| Compound | Space group | Functional | Result |
|---|---|---|---|
| La<sub>2</sub>RhSe | R-3m | r2SCAN+rVV10 | minimum lanthanum–rhodium bond distance d<sub>min</sub> 2.91 Å; minimum lanthanum–selenium bond distance d<sub>min</sub> 3.13 Å |
| Ba2Pd17 | R-3m | DFT-r2SCAN | Im ε<sub>inter</sub> at ħω = 3 eV 11; Im ε<sub>inter</sub> at ħω = 5 eV 5.6 |
| Hf<sub>2</sub>Pd<sub>2</sub>Au | Cmcm | DFT-r2SCAN | Im ε<sub>inter</sub> at ħω = 3 eV 11; Im ε<sub>inter</sub> at ħω = 5 eV 12 |
| Na<sub>3</sub>Cr<sub>2</sub>TiSe<sub>6</sub> | C2/m | DFT-r2SCAN | 300 K effective density of valence-band states N<sub>V</sub> 3e+19 per cm³; energy offset ΔE to the next same-spin valence band 1.06 eV; absolute VBM↑–VBM↓ separation 0.95 eV |
| Ba<sub>2</sub>Ni<sub>2</sub>CuN<sub>2</sub> | Cmce | DFT-r2SCAN | 2p orbital population per N atom (occupied states) 4.5; occupied N 2p band centre relative to E<sub>F</sub> -4.56 eV |
| LaSc2Pd3 | P4/mmm | DFT-r2SCAN | unscreened Drude plasma energy 5.01 eV; minimum unscreened plasma energy over polarizations 3.48 eV; lowest plasmon excitation energy 10.82 eV; quasi-static Q<sub>LSPR</sub> (−ε<sub>1</sub>/ε<sub>2</sub>) at 633 nm 0.54; fraction of incident sunlight absorbed by an opaque specimen 39 %; light transmittance τ<sub>v</sub> of a 10 nm layer 40 % |
| BaCuPuO<sub>5</sub> | C2/c | DFT-r2SCAN | Cu-projected spin moment magnitude from a calculation with spin-orbit coupling 0.26 μB; Pu-projected spin moment magnitude from a calculation with spin-orbit coupling 1.36 μB; net spin magnetic moment including spin–orbit interaction 0.92 μB per formula unit |
| K3NaSn3Se8 | P4/nbm | r2SCAN+rVV10 | conduction-band effective mass 0.48 m_0 |